First-principles data

1. interstitial O in a stack of a-SiO₂ between W(110) electrodes, O-enriched by 1.8 per nm², 1.2 Å from the outermost electrode layer at interface 1, areal density 8.8×10¹³ cm⁻²: DFT-PBEsol (remark: one site in one model; only its sign was checked against measurements) ΔΦB,n (> 0 when the effective work function increases) 0.07 eV
2. F_O in the W(110)/a-HfO₂/W(110) stack, 2.1 Å from the outermost atomic plane of the electrode at interface 1, coordinated by 1 Hf and 3 W, 8.8×10¹³ cm⁻²: LAK (remark: one site in one model; the defect moves or rebonds away from this site; only its sign was checked against measurements) ΔΦB,n (> 0 when the effective work function increases) 0.13 eV
3. O vacancy in TiN(001)/a-HfO₂/TiN(001), N = 8.6×10¹³ cm⁻², a-HfO₂ site coordinated to 2 Hf, 4.3 Å from the electrode's outermost plane at interface 1: DFT-HSE06 (remark: one site in one model; only metastable here; only its sign was checked against measurements) ΔΦB,n (> 0 when the effective work function increases) -0.04 eV
4. interstitial O in a stack of a-Al₂O₃ between Mo(110) electrodes, O-enriched by 6.2 per nm², electrode side of interface 1, 3.3 Å from the interface, 8.9×10¹³ /cm²: DFT-PBEsol (remark: one site in one model; only its sign was checked against measurements) ΔΦB,n (> 0 when the effective work function increases) 0.01 eV
5. Al on Pt's site in a stack of amorphous HfO2 between Pt(111) electrodes, in the electrode's outer plane at interface 1, at a site bonded to 1 O + 9 Pt, 9.9×10¹³ per cm²: DFT-r2SCAN (remark: one site in one model; only its sign was checked against measurements) ΔΦB,n (> 0 when the effective work function increases) -0.05 eV
6. O vacancy in TiN(001)/a-ZrO₂/TiN(001), 2.0 Å from the outermost atomic plane of the electrode at interface 1, coordinated by 1 Ti and 3 Zr, 8.6×10¹³ cm⁻²: DFT-r2SCAN (remark: one site in one model; the oxide holds a little charge at the Fermi level; only its sign was checked against measurements) ΔΦB,n (> 0 when the effective work function increases) -0.09 eV
7. O vacancy in Ti₃AlC(001)/a-HfO₂/Ti₃AlC(001), 1.8 Å from the outermost atomic plane of the electrode at interface 1, coordinated by 1 Al and 2 Hf, 7.2×10¹³ cm⁻²: LAK (remark: one site in one model; only its sign was checked against measurements) ΔΦB,n (> 0 when the effective work function increases) 0.00 eV
8. La on Zr's site in a stack of orthorhombic Hf0.5Zr0.5O2 between W(001) electrodes with 6.0 more O per nm², 2.7 Å from the electrode's outer plane at interface 1, at a site bonded to 7 O, 7.5×10¹³ per cm²: DFT-r2SCAN (remark: one site in one model; includes a wider rearrangement of the stack; another form of the defect shifts it differently; only its sign was checked against measurements) ΔΦB,n (> 0 when the effective work function increases) -0.18 eV
9. vacancy on an O site in a stack of m-HfO₂(001) with TaN(001) electrodes on both sides, 2.0 Å from the outermost atomic plane of the electrode at interface 1, coordinated by 2 Hf and 1 Ta, 7.5×10¹³ cm⁻²: DFT-r2SCAN (remark: one site in one model; the defect moves or rebonds away from this site; only its sign was checked against measurements) ΔΦB,n (> 0 when the effective work function increases) 0.06 eV
10. N vacancy in TiN(001)/a-Ta₂O₅/TiN(001), electrode plane in contact with the oxide, interface 1, first shell of 1 Ta + 5 Ti, defect coverage 8.6×10¹³ cm⁻²: DFT-PBEsol (remark: one site in one model; the oxide holds a little charge at the Fermi level; only its sign was checked against measurements) ΔΦB,n (> 0 when the effective work function increases) -0.01 eV
11. Al-for-Zr substitution in a metal-insulator-metal structure (TiN(111) electrodes, orthorhombic Hf₀.₅Zr₀.₅O₂, 5.6 excess O per nm²), host: orthorhombic Hf₀.₅Zr₀.₅O₂, site coordination: 6 O, separation from the outer electrode plane at interface 2: 3.1 Å, density: 6.3×10¹³ cm⁻²: DFT-r2SCAN (remark: one site in one model; the oxide holds a little charge at the Fermi level; only its sign was checked against measurements) ΔΦB,n (> 0 when the effective work function increases) 0.11 eV
12. O vacancy in TiN(001)/a-Al₂O₃/TiN(001), 2.2 Å from the outermost atomic plane of the electrode at interface 1, coordinated by 3 Al and 1 Ti, 8.6×10¹³ cm⁻²: DFT-PBEsol (remark: one site in one model; includes a wider rearrangement of the stack; only its sign was checked against measurements) ΔΦB,n (> 0 when the effective work function increases) 0.05 eV